Computed values

Crystal & Space group & System & Functional & Bader charge of the Co atom in charge state +2 [e] & Bader charge of the Co atom in charge state +1 [e] & Bader charge of the Co atom in charge state 0 [e] \\
\hline
MgZnSe2 & P-4m2 & interstitial Co, an ordered alloy & r²SCAN+rVV10 & 0.78 & 0.46 & 0.18 \\